| compound | system | functional | remark | result |
|---|---|---|---|---|
| amorphous SiO₂ surface bearing 4.1 OH per square nanometer | etch step (*O)SiF3 + PF5(g) → *OPF4 + SiF4(g) (PF5 breaking the last Si-O back bond; once the site has reacted with 2 HF), at the Si that starts bonded to F at 1.56, F at 1.57, F at 1.57 and O at 1.60 Å, whose 1.60 Å bond breaks, 1.45 nm² cell | RPBE//r2SCAN+rVV10 | r2SCAN+rVV10 missed its lab check on barriers; one patch of a glass that a learned potential made; one site of one small amorphous model; the surface is metastable, as it has a lower form | E_a (from the adsorbed state) 1.73 eV; TS energy relative to isolated reactants 2.13 eV; reverse barrier height measured from the adsorbed product state 1.47 eV; overall activation energy (maximum energy rise from any state to any later state, desorption included) 2.13 eV |
| clean Mo(110) | reaction Ru(dmbd)(CO)3 → Ru(CO)3* + dmbd* (Ru(dmbd)(CO)3 = tricarbonyl(2,3-dimethylbutadiene)ruthenium), 1.12 nm² cell | rev-vdW-DF2//r2SCAN+rVV10 | r2SCAN+rVV10 missed its lab check on barriers; from a constrained structure, not a true saddle | activation barrier relative to the adsorbed state 0.95 eV; E_TS relative to the separated reactants -4.12 eV |
| otherwise H-covered Si(001)-2×1 | reaction Br* + H* → HBr(g) (recombinative desorption) at the two atoms of one dimer (Si-Br and Si-H), 2.36 nm² cell | rev-vdW-DF2//r2SCAN+rVV10 | r2SCAN+rVV10 missed its lab check on barriers; a lower path may exist | E_a 2.79 eV; activation energy of the reverse reaction starting from the adsorbed products 0.24 eV; overall activation energy, largest rise from any state to a later one, with desorption included 2.89 eV |
| W(110) with 0.9 Br per nm² on its terrace | etch step *WBr + *Br → WBr2(g) (the W is an adatom, and takes Br from the terrace), 1.13 nm² cell | RPBE//r2SCAN+rVV10 | not checked against measurements; a higher saddle may lie on the way; the initial surface has a lower form | E_a 0.27 eV |
| Ge(100)-(2×1), with one OH and one H on each dimer, and every OH on the same side of the row | reaction O-H* + AlCl3 → O-AlCl2* + HCl (first ligand exchange), 1.28 nm² cell | ωB97M-V//r2SCAN+rVV10 with a CCSD(T) cluster correction | r2SCAN+rVV10 missed its lab check on barriers | E_a from the adsorbed state 0.99 eV; E_TS relative to separated reactants -1.36 eV; E_b,rev from an intermediate state 0.19 eV; overall activation energy, largest rise from any state to a later one, with desorption included 1.03 eV |
| amorphous Al2O3 with 7.2 OH per nm² | reaction BuCCH → C6H9* + H* (by C-H scission; BuCCH = 1-hexyne), 1.11 nm² cell | HSE06-D3(BJ)//r2SCAN+rVV10 | r2SCAN+rVV10 missed its lab check on barriers; a lower path may exist; includes a surface proton's move; one patch of a glass that a learned potential made; the slab has a lower form | activation barrier relative to the adsorbed state 1.42 eV |
| bare TiN(100) surface | reaction [C6H13S]* + Ru(tmm)(CO)3 → [C6H13S]Ru(tmm)(CO)2* + CO (Ru(tmm)(CO)3 = tricarbonyl(trimethylenemethane)ruthenium) at a full inhibitor layer of hexanethiol (bound by HexSH → C6H13S* + ½ H2; 5.6 per nm²), 1.78 nm² cell | rev-vdW-DF2//r2SCAN+rVV10 | not checked against measurements; from a constrained structure, not a true saddle; its electronic state is in doubt | activation barrier relative to the adsorbed state 6.95 eV |
| β-phase Si₃N₄(0001) covered by 6.0 OH and 6.0 NH per nm² | reaction OH* + BuSH → SBu* + H2O (BuSH = butanethiol), 1.50 nm² cell | optB88-vdW//r2SCAN+rVV10 | r2SCAN+rVV10 missed its lab check on barriers; the slab has a lower form | activation barrier relative to the adsorbed state 2.41 eV; E_TS relative to the separated reactants 1.70 eV |
| hydrogenated amorphous silicon carbonitride (SiCN:H) with 39% H (modelled as Si36N22C28H54) | reaction Si-H + CH3OH → Si-OCH3 + H2 of one molecule with one Si-H bond, at the bond with the lowest transition state found | rev-vdW-DF2 on r2SCAN+rVV10 geometries | barely checked against measurements; the glass is a bond-switching model; probably about 0.2 eV too low, to judge by coupled cluster on molecules | energy barrier relative to the most stable pre-reaction complex at the bond 1.45 eV |
| otherwise H-terminated Si(001)-(2×1) | reaction Ge2H6(g) → Ge2H5* + H* (dissociative adsorption) at the two atoms of one dimer (bare Ge and bare Ge), 2.36 nm² cell | rev-vdW-DF2//r2SCAN+rVV10 | r2SCAN+rVV10 missed its lab check on barriers | E_a from the adsorbed state 0.57 eV; E_TS relative to separated reactants 0.07 eV; reverse activation energy 1.88 eV; overall energy barrier (largest rise from any state to a later one) 0.57 eV |
| amorphous TiO₂ surface bearing 4.1 OH groups per nm² | reaction O-H* + Mo(MeCp)(CO)2(NO) → O-Mo(CO)2(NO)* + MeCpH (Mo(MeCp)(CO)2(NO) = dicarbonyl(methylcyclopentadienyl)(nitrosyl)molybdenum), 1.46 nm² cell | r2SCAN+rVV10 | this method missed its lab check on barriers; one patch of a glass that a learned potential made | activation barrier relative to the adsorbed state 1.09 eV; E_TS relative to the separated reactants 0.08 eV |
| hydroxylated β-Ga2O3(010), with 5.8 terminal OH and 5.8 bridging OH per nm² | reaction O-H* + MgCp2 → O-Mg(C5H5)* + CpH (first ligand exchange), 1.37 nm² cell | RPBE//r2SCAN+rVV10 | r2SCAN+rVV10 missed its lab check on barriers; a higher saddle may lie on the way | E_a from the adsorbed state 0.26 eV; E_TS relative to separated reactants 0.61 eV; activation energy of the reverse reaction starting from the adsorbed products 0.81 eV; overall activation energy, largest rise from any state to a later one, with desorption included 0.61 eV |
| amorphous HfO2 with 6.7 OH per nm² | reaction C3H9Si* + H2O → C3H10OSi + H* at a full inhibitor layer of (diethylamino)trimethylsilane (bound by SiMe3(NEt2) + H* → SiC3H9* + C4H11N; 2.5 per nm²), 1.19 nm² cell | rev-vdW-DF2//r2SCAN+rVV10 | r2SCAN+rVV10 missed its lab check on layers' densities and losses; one patch of a glass that a learned potential made | activation barrier relative to the adsorbed state 1.98 eV; E_TS relative to the separated reactants 1.20 eV; reaction energy from the separated reactants to the adsorbed products -0.35 eV; reaction energy from the separated reactants to the separated products 0.38 eV; ΔE_des (gaseous product) 0.72 eV |
| α-AlF3(01-12) at its sixfold site | ligand transfer F* + AlCl(CH3)2 → CH3* + AlFCl(CH3), which hands CH3 to a top Al atom (originally bonded to 6 F), 1.92 nm² cell | RPBE//r2SCAN+rVV10 | r2SCAN+rVV10 missed its lab check on barriers; a higher saddle may lie on the way; a lower path may exist; the barrier may be largely the molecule's release from another site; the saddle may be that of another motion | E_a from the adsorbed state 1.45 eV; transition state energy with respect to the separated reactants 0.44 eV; E_a,rev (from the adsorbed products) 1.80 eV; overall energy barrier, desorption included (largest energy rise from any state to any later state) 1.53 eV |
| H-covered 4H-SiC(0001) with bilayer steps | reaction SiH2(g) + H* → SiH3* (insertion in a surface bond) at a surface C atom at a step's edge, 2.62 nm² cell | ωB97M-V//r2SCAN+rVV10 with a CCSD(T) cluster correction | not checked against measurements; a barrierless path may exist | E_a from the adsorbed state 0.84 eV; reverse activation energy 2.87 eV; overall energy barrier (largest rise from any state to a later one) 0.84 eV |
| MgSiO₃ (amorphous) | reaction Si-O + H2O → Si-OH + H-O of one molecule with one Si-O bond, at one 1.6 Å bond picked for a low transition state, with the attacked Si bonded to 4 O, and the leaving O to 1 Si and 3 Mg at angles of 116°, 118° and 139° to the bond | r2SCAN+rVV10 | barely checked against measurements; a learned potential made the glass; other bonds change too; probably about 0.2 eV too low, to judge by coupled cluster on molecules; the search is unsure in glasses with a metal; includes the molecule's move from another atom, where it may react more easily; the attacked bond doesn't fully break | energy barrier relative to the most stable pre-reaction complex at the bond 1.23 eV |
| borophosphosilicate glass with three B and two P to 14 Si (modelled as Si28B6P4O75) | reaction P=O + H2O → P(OH)-OH of one molecule with one P=O bond, at the bond with the lowest transition state found | r2SCAN+rVV10 | barely checked against measurements; the glass is a bond-switching model; probably about 0.2 eV too low, to judge by coupled cluster on molecules; a higher saddle may lie on the way | energy barrier relative to the most stable pre-reaction complex at the bond 0.55 eV |
| clean Al(111) | etch step SF6(g) → 3 F (each on 1 Al) + SF3 (near the surface, with no covalent bond to it), where the SF3 is held as a cation (SF6 breaking its S-F bond), 1.10 nm² cell | r2SCAN+rVV10 | not checked against measurements; a structure isn't fully relaxed | E_a from the adsorbed state 0.31 eV; transition state energy with respect to the separated reactants 0.12 eV; reverse activation energy 4.81 eV; overall barrier (largest rise from any state to a later one) 0.31 eV |
| GaN(0001), with OH on three in four of the top Ga atoms and H2O on the rest | etch step *Ga + *OH + HCl(g) → *Ga-Cl + H2O(g) (HCl turning OH into H2O), 1.05 nm² cell | rev-vdW-DF2//r2SCAN+rVV10 | not checked against measurements; a higher saddle may lie on the way; other bonds change too; the polar slab has an unscreened field; the saddle covers only a later part of the step; the saddle may be that of another motion; the surface is metastable, as it has a lower form | energy barrier from the start of the reaction path 0.10 eV; transition state energy with respect to the separated reactants -0.49 eV |